a 2-atom Ru cluster on hydroxylated α-Al2O3(0001), with 15.3 bridging OH per nm² (lowest form found, unreacted with the surface) was studied in rev-vdW-DF2 (remark: the same calculation in r2SCAN+rVV10 missed its lab check), where its ΔE per atom relative to bulk metal equals 4.43 eV and its per-atom atomization energy of the supported cluster, to free atoms and the bare surface equals 2.73 eV.

a 6-atom Ir cluster on TiN(111), with a full layer of O in the places of the next N, and H on one O in three (most stable structure located, not reacted with the substrate) was studied in PBEsol (remark: the same calculation in r2SCAN+rVV10 missed its lab check; a larger cell may hold a lower, longer shape; rests on an intact structure that is metastable against reacting with the surface; an idealized termination), where its ΔE per atom relative to bulk metal equals 3.06 eV, its per-atom atomization energy of the supported cluster, to free atoms and the bare surface equals 5.31 eV, its fragmentation energy, N → 4 + 2 atoms, both fragments adsorbed equals 5.09 eV and its fragmentation energy, N → 3 + 3 atoms, both fragments adsorbed equals 6.01 eV.